Calculated properties

Ta5VMo4 (space group P4/mmm); SevenNet-0 (machine-learned potential); Hill-averaged shear modulus G$_H$: 40.10 GPa; polycrystalline Young's modulus (Hill): 113.7 GPa; elastic stiffness c11: 294.3 GPa; elastic stiffness c12: 196.9 GPa; elastic stiffness c13: 198.0 GPa; elastic stiffness c33: 293.6 GPa
Pd$_4$Ti$_3$Sb$_4$ (space group I$\bar{4}$2m); PET-MAD-S 1.6 (machine-learned potential); Hill-averaged shear modulus G$_H$: 33.53 GPa; polycrystalline Young's modulus (Hill): 90.81 GPa; elastic stiffness c11: 131.5 GPa; elastic stiffness c12: 93.98 GPa; elastic stiffness c13: 88.79 GPa; elastic stiffness c33: 128.6 GPa
Ni$_6$Fe$_5$Cr (space group C2/m); MEAM (force field); Hill-averaged shear modulus G$_H$: 53.62 GPa; polycrystalline Young's modulus (Hill): 146.5 GPa; polycrystalline Poisson's ratio ν (Hill average): 0.366; longitudinal sound speed in the polycrystalline material: 5.549 km s⁻¹; polycrystalline transverse sound velocity: 2.551 km s⁻¹; Debye temperature from elastic wave velocities: 379.4 K
NbTa$_2$TiC$_4$ (space group P4mm); PET-OMAD-S (machine-learned potential); Hill-averaged shear modulus G$_H$: 162.0 GPa; polycrystalline Young's modulus (Hill): 409.1 GPa; elastic stiffness c11: 494.6 GPa; elastic stiffness c12: 245.7 GPa; elastic stiffness c13: 123.8 GPa; elastic stiffness c33: 608.8 GPa
AlZnZr$_2$ (space group I4/mmm); PET-OMat-S (machine-learned potential); Hill-averaged shear modulus G$_H$: 38.11 GPa; polycrystalline Young's modulus (Hill): 101.2 GPa; elastic stiffness c11: 149.5 GPa; elastic stiffness c12: 62.65 GPa; elastic stiffness c13: 80.34 GPa; elastic stiffness c33: 139.9 GPa
MgCd3HgSeTe4 (space group P1); PET-OMat-S+D3(BJ) (machine-learned potential); Hill-averaged shear modulus G$_H$: 12.52 GPa; polycrystalline Young's modulus (Hill): 34.08 GPa; maximum zone-centre phonon frequency ω$_{max}$ of the modelled cell: 281.1 cm⁻¹; mixing enthalpy with respect to I$\bar{4}$ Cd$_4$HgSeTe$_4$ and I$\bar{4}$ Mg$_4$HgSeTe$_4$: 0.307 meV atom⁻¹; polycrystalline Poisson's ratio ν (Hill average): 0.361; longitudinal sound speed in the polycrystalline material: 3.155 km s⁻¹
BiIn$_2$Ti$_5$ (space group I4/mmm); PET-OMat-S (machine-learned potential); Hill-averaged shear modulus G$_H$: 41.18 GPa; polycrystalline Young's modulus (Hill): 108.5 GPa; elastic stiffness c11: 129.3 GPa; elastic stiffness c12: 83.15 GPa; elastic stiffness c13: 86.94 GPa; elastic stiffness c33: 116.2 GPa
tin monoxide (space group Pmn2$_1$); rev-vdW-DF2; Hill-averaged shear modulus G$_H$: 13.61 GPa; polycrystalline Young's modulus (Hill): 33.01 GPa; polycrystalline Poisson's ratio ν (Hill average): 0.213
Ga$_6$AuRu$_5$ (space group Immm); PET-OMAD-S (machine-learned potential); Hill-averaged shear modulus G$_H$: 81.77 GPa; polycrystalline Young's modulus (Hill): 215.0 GPa; polycrystalline Poisson's ratio ν (Hill average): 0.315; longitudinal sound speed in the polycrystalline material: 5.163 km s⁻¹; polycrystalline transverse sound velocity: 2.685 km s⁻¹; Debye temperature from elastic wave velocities: 374.1 K
Zr$_6$ON (space group P312); MACE-MPA-0 (machine-learned potential); Hill-averaged shear modulus G$_H$: 53.67 GPa; polycrystalline Young's modulus (Hill): 141.6 GPa; maximum zone-centre phonon frequency ω$_{max}$ of the modelled cell: 445.2 cm⁻¹; mixing enthalpy with respect to P$\bar{3}$1c Zr$_3$O and P$\bar{3}$1c Zr$_3$N: -1.379 meV atom⁻¹; polycrystalline Poisson's ratio ν (Hill average): 0.319; longitudinal sound speed in the polycrystalline material: 5.542 km s⁻¹
PbIr$_4$Ge$_3$ (space group Pm); PET-OMAD-S (machine-learned potential); Hill-averaged shear modulus G$_H$: 47.66 GPa; polycrystalline Young's modulus (Hill): 129.4 GPa; maximum zone-centre phonon frequency ω$_{max}$ of the modelled cell: 262.1 cm⁻¹; polycrystalline Poisson's ratio ν (Hill average): 0.357; longitudinal sound speed in the polycrystalline material: 3.806 km s⁻¹; polycrystalline transverse sound velocity: 1.794 km s⁻¹
Cd$_3$MgTe$_3$Se (space group R3m); HSE06; Hill-averaged shear modulus G$_H$: 14.87 GPa; polycrystalline Young's modulus (Hill): 39.85 GPa; mixing enthalpy with respect to P$\bar{4}$3m MgCd$_3$Te$_4$ and P$\bar{4}$3m MgCd$_3$Se$_4$: 11.03 meV atom⁻¹; polycrystalline Poisson's ratio ν (Hill average): 0.340; longitudinal sound speed in the polycrystalline material: 3.447 km s⁻¹; polycrystalline transverse sound velocity: 1.698 km s⁻¹
NbTaP$_2$ (space group C2); PET-OMAD-S (machine-learned potential); Hill-averaged shear modulus G$_H$: 100.2 GPa; polycrystalline Young's modulus (Hill): 255.4 GPa; polycrystalline Poisson's ratio ν (Hill average): 0.275
SnInPd$_6$ (space group P$\bar{6}$m2); MACE-MPA-0 (machine-learned potential); Hill-averaged shear modulus G$_H$: 42.50 GPa; polycrystalline Young's modulus (Hill): 115.5 GPa; elastic stiffness c11: 199.9 GPa; elastic stiffness c12: 110.0 GPa; elastic stiffness c13: 96.34 GPa; elastic stiffness c33: 222.0 GPa
SnAuPdSb (space group P3m1); SevenNet-l3i5 (machine-learned potential); Hill-averaged shear modulus G$_H$: 15.48 GPa; polycrystalline Young's modulus (Hill): 43.82 GPa; elastic stiffness c11: 103.7 GPa; elastic stiffness c12: 79.95 GPa; elastic stiffness c13: 71.22 GPa; elastic stiffness c33: 126.2 GPa
MoTi$_4$HfN$_6$ (space group C2/m); PET-OMat-S (machine-learned potential); Hill-averaged shear modulus G$_H$: 144.1 GPa; polycrystalline Young's modulus (Hill): 365.7 GPa; polycrystalline Poisson's ratio ν (Hill average): 0.269; longitudinal sound speed in the polycrystalline material: 7.782 km s⁻¹; polycrystalline transverse sound velocity: 4.375 km s⁻¹; Debye temperature from elastic wave velocities: 670.3 K
Ag$_6$RbCsTe$_3$S (space group Cm); r2SCAN; Hill-averaged shear modulus G$_H$: 6.98 GPa; polycrystalline Young's modulus (Hill): 17.70 GPa; mixing enthalpy with respect to C2/m CsRbAg$_6$Te$_4$ and C2/m CsRbAg$_6$S$_4$: 1.582 meV atom⁻¹; polycrystalline Poisson's ratio ν (Hill average): 0.268; longitudinal sound speed in the polycrystalline material: 2.113 km s⁻¹; polycrystalline transverse sound velocity: 1.190 km s⁻¹
CaSrSb (space group I4/mmm); PBEsol; Hill-averaged shear modulus G$_H$: 25.71 GPa; polycrystalline Young's modulus (Hill): 61.75 GPa; elastic stiffness c11: 62.32 GPa; elastic stiffness c12: 19.91 GPa; elastic stiffness c13: 15.60 GPa; elastic stiffness c33: 84.66 GPa
Cr2NiB2 (space group Immm); MACE-MPA-0 (machine-learned potential); Hill-averaged shear modulus G$_H$: 169.2 GPa; polycrystalline Young's modulus (Hill): 421.4 GPa; polycrystalline Poisson's ratio ν (Hill average): 0.245; longitudinal sound speed in the polycrystalline material: 8.453 km s⁻¹; polycrystalline transverse sound velocity: 4.913 km s⁻¹; Debye temperature from elastic wave velocities: 788.2 K
Zn$_2$SSe (space group I$\bar{4}$2d); Stillinger-Weber (force field); Hill-averaged shear modulus G$_H$: 35.23 GPa; polycrystalline Young's modulus (Hill): 92.76 GPa; elastic stiffness c11: 122.8 GPa; elastic stiffness c12: 69.46 GPa; elastic stiffness c13: 63.96 GPa; elastic stiffness c33: 118.5 GPa
SnW$_2$Ta (space group Ama2); MACE-MPA-0 (machine-learned potential); Hill-averaged shear modulus G$_H$: 87.00 GPa; polycrystalline Young's modulus (Hill): 236.5 GPa; maximum zone-centre phonon frequency ω$_{max}$ of the modelled cell: 182.3 cm⁻¹; mixing enthalpy with respect to Pm$\bar{3}$n W$_3$Sn and Pm$\bar{3}$n Ta$_3$Sn: -63.81 meV atom⁻¹; polycrystalline Poisson's ratio ν (Hill average): 0.359; longitudinal sound speed in the polycrystalline material: 4.966 km s⁻¹
Tl$_3$Sb$_2$AsTe$_6$ (space group C2/m); SevenNet-l3i5 (machine-learned potential); Hill-averaged shear modulus G$_H$: 11.87 GPa; polycrystalline Young's modulus (Hill): 31.25 GPa; maximum zone-centre phonon frequency ω$_{max}$ of the modelled cell: 135.8 cm⁻¹; mixing enthalpy with respect to R$\bar{3}$m TlAsTe$_2$ and R$\bar{3}$m TlSbTe$_2$: 6.077 meV atom⁻¹; polycrystalline Poisson's ratio ν (Hill average): 0.317; longitudinal sound speed in the polycrystalline material: 2.522 km s⁻¹
GaNi$_5$Ir$_2$ (space group Fmmm); SevenNet-l3i5 (machine-learned potential); Hill-averaged shear modulus G$_H$: 71.22 GPa; polycrystalline Young's modulus (Hill): 193.4 GPa; polycrystalline Poisson's ratio ν (Hill average): 0.357; longitudinal sound speed in the polycrystalline material: 5.012 km s⁻¹; polycrystalline transverse sound velocity: 2.361 km s⁻¹; Debye temperature from elastic wave velocities: 344.1 K
PbN3Br (space group Pnma); PET-MAD-S 1.6 (machine-learned potential); Hill-averaged shear modulus G$_H$: 15.57 GPa; polycrystalline Young's modulus (Hill): 39.86 GPa; polycrystalline Poisson's ratio ν (Hill average): 0.280; longitudinal sound speed in the polycrystalline material: 2.980 km s⁻¹; polycrystalline transverse sound velocity: 1.648 km s⁻¹; Debye temperature from elastic wave velocities: 204.7 K